Computed values

compound; space group; system; measured; theory; result
Ag2 Al1 F5; Cmcm; -; -; r2SCAN shifted to the HSE06 gap; "long-wavelength refractive index 1.59; high-frequency dielectric constant ε∞ 2.54; RI at 589 nm 1.61; Δn(λ → ∞) 0.028; double refraction for 589 nm light 0.030; V-number 52"
GdTl3; Pm-3m; -; -; r²SCAN; "CIE L* 88; CIELAB a* (+ red, − green) -1; b* (CIELAB color) 7; C*ab 8"
KMo(SO4)2; P-3; -; -; r2SCAN+U; "average Bader charge of K 0.91 e; average Bader charge of Mo 2.14 e; average Bader charge of S 4.10 e; average Bader charge of O -1.41 e"
MgAgGa; I4mm; -; -; r²SCAN; "Im ε_inter at ħω = 3 eV 13; Im ε_inter at ħω = 5 eV 2.2"
Ni1 P1 Pd1; P-62m; -; -; r²SCAN; "dip position in the reflection spectrum 530 nm; reflectivity at the dip 45 %"
CuSnTeO6; C2/c; -; -; r²SCAN; "formation energy relative to the convex hull 82 meV per atom; cohesive energy of the solid 4.10 eV/atom; mass density 6.34 g/cm^3; formation energy E_f calculated with spin–orbit coupling (SOC) -1.145 eV/atom"
NaBa2Cu3S5; C2/m; -; -; r²SCAN; "C44 21.6 GPa; C55 31.7 GPa; C66 37.6 GPa; C15 -2.1 GPa; C25 2.2 GPa; C35 -2.4 GPa"
Li2UMo2O10; P-1; -; -; r²SCAN; energy offset between the first and second valence bands 0.22 eV
Ga1 Mg7; I4/mmm; -; -; r²SCAN; "CIE L* 95; CIELAB a* (+ red, − green) 0.00; b* (CIELAB color) 0.00; C*ab 0.00"
As1 Se2; P2_1; -; -; r2SCAN+SOC; "SOC-induced valence-band spin splitting 7 meV; energy separation of the spin-split conduction bands 0.00 meV"
Cs3 H2 I3; P-1; -; -; r2SCAN+rVV10; "theoretical minimum direct band gap 4.42 eV; theoretical Eg (with SOC) 4.17 eV"
In1 Mg1 Zr2; I4/mmm; -; -; r²SCAN; "average Bader charge of Zr 0.26 e; average Bader charge of In -1.78 e"
Mg4 Rh1 Sc5; P4/mmm; -; -; r²SCAN; cell volume per atom 21.9 Å³/atom
KAgMnBr6; P312; -; -; r2SCAN+U+rVV10; "EFG tensor eigenvalue Vzz for K -0.55 ×10²¹ V/m²; η of the EFG at K 0.00; K quadrupolar coupling constant CQ (absolute value) 0.804 MHz; position of the highest-frequency peak in the potassium NQR spectrum 0.402 MHz; EFG tensor eigenvalue Vzz for Ag 1.06 ×10²¹ V/m²; η of the EFG at Ag 0.00"
CsKBiF6; P-31c; -; -; HSE; "highest Bi on-site moment magnitude within atom-centered spheres 0.15 Bohr magnetons; highest F on-site moment magnitude within atom-centered spheres 0.12 Bohr magnetons"
Cu2 Ga1 Sr2; Immm; -; -; r²SCAN; "number of 3d electrons per copper atom in filled states 9.8; EF-referenced center of mass of the occupied Cu 3d partial DOS -2.98 eV; number of 4s electrons per gallium atom in filled states 1.6; EF-referenced center of mass of the occupied Ga 4s partial DOS -6.20 eV; number of 4p electrons per gallium atom in filled states 3.3; EF-referenced center of mass of the occupied Ga 4p partial DOS -1.94 eV"
Cu1 Ru1 Y1; Cmcm; -; -; r²SCAN; "mean Y Bader volume 15.3 Å^3; mean Ru Bader volume 21.4 Å^3; mean Cu Bader volume 16.1 Å^3"
CH3NH3InI3; Pm; -; -; r2SCAN+rVV10; "volume-normalized absorption cross section of a small nanosphere in water (400–700 nm) 5.1 μm²/μm³; volume-normalized absorption cross section of a small nanosphere in water (700–1350 nm) 17 μm²/μm³"
C11H12ClNO3; P-1; -; -; r2SCAN+rVV10; cell volume per atom 9.4 Å³/atom
Sr2FeGe2O7; P21212; -; -; r2SCAN+U; "rate of change of the band gap with pressure -6.5 meV/GPa; theoretical derivative of the band gap with respect to ln V 0.52 eV; theoretical logarithmic volume derivative of the minimum direct bandgap 0.44 eV; slope of ln(magnetic moment) vs. ln(volume) 0.05; B 79.8 GPa"
Ga2 Ir1 Ru1 Y1; I-4m2; -; -; r²SCAN; worst-axis resistivity scaling figure of merit ρ0 × λ 62.7 ×10⁻¹⁶ Ω m²
α-SrSiO3; C2/c; -; -; r²SCAN; "C11 116 GPa; C12 45.9 GPa; C13 63.0 GPa; C22 115 GPa; C23 65.1 GPa; C33 157 GPa"
ordered CsSb0.5As0.5; Imm2; -; -; r2SCAN+SOC; r2SCAN Eg w/ SOC 0.11 eV
Ba1 Ge1 Se3; C2/m; -; Ba1 Ge1 Se3 (Pnnm): density = 4.93 g/cm³ (single crystal, X-ray density, X-ray diffraction); r2SCAN+rVV10; "formation energy relative to the convex hull 46 meV per atom; cohesive energy of the solid 4.05 eV/atom; mass density 5.07 g/cm^3"
Au2 Ga8 Pt3; Cmmm; -; -; r²SCAN; "average Bader charge of Pt -1.05 e; average Bader charge of Au -1.04 e; average Bader charge of Ga 0.65 e"
Ba2 O24 Ti11; P1; -; -; r2SCAN shifted to the HSE06 gap; "direct optical absorption onset E_onset at 1 μm⁻¹ 4.41 eV; theoretical absorption onset energy minus bandgap 0.05 eV; direct optical absorption onset E_onset at 10 μm⁻¹ 4.69 eV; 589 nm absorption coefficient due to k-conserving transitions 0.00 per μm; ideal solar cell efficiency η (thickness L = 0.5 μm, direct absorption) 0.0 %"
Al3 Dy2 Fe14; R-3m; -; -; r²SCAN; "EFG tensor eigenvalue Vzz for Al 2.22 ×10²¹ V/m²; η of the EFG at Al 0.93; Al quadrupolar coupling constant CQ (absolute value) 7.86 MHz; position of the highest-frequency peak in the aluminum NQR spectrum 2.10 MHz"
Cd1 Sb4 Sn2 Zn1; I-4; Sn-119 Mossbauer data; -; r2SCAN+rVV10; average Mössbauer isomer shift (IS) referenced to CaSnO3 or SnO2 1.97 mm/s
Ag2 Zn1; P-62m; -; -; r²SCAN; worst-axis resistivity scaling figure of merit ρ0 × λ 11.3 ×10⁻¹⁶ Ω m²
Fe1 Ir6 Mo1; P4/mmm; -; -; r²SCAN; "average Bader charge of Mo 1.26 e; average Bader charge of Fe 0.93 e; average Bader charge of Ir -0.36 e"
Bi5FeTi3O15; P21; -; -; r2SCAN+U; "electron effective mass along the b axis 5.8 m_e; electron mass parallel to the a-axis 27 m_e"
Ba1 Ge6 Rh4; I-42m; -; -; r²SCAN; E_f -0.50 eV/atom